Calculated properties

When V_O defect in the interface region of a-La2O3 on a-HfO2 (0.5 Å into the amorphous HfO2 from interface 1) is calculated with HISS (remark: one site in one model; a lower structure may be missing; the same calculation in HSE06 missed its lab check), the (+2/+1) charge transition level above the a-La2O3 VBM is 4.07 eV.
We ran DFT-HSE06 on interstitial H near the interface of amorphous La2O3 on amorphous SiO2 (2.4 Å into the amorphous SiO2 from interface 1, bonded to 1 O at charge +1, bonded to 1 Si at charge -1) (remark: one site in one model; a metastable level; includes a wider rearrangement of the stack; not converged with the cell's size; this method missed its lab check) and found that its (0/-1) charge transition level above the a-La2O3 VBM is 1.62 eV, its energy from the 0/-1 transition level up to the amorphous La2O3 CBM is 3.10 eV, its (0/-1) charge transition level above the a-SiO2 VBM is 3.65 eV and its energy from the 0/-1 transition level up to the amorphous SiO2 CBM is 3.82 eV.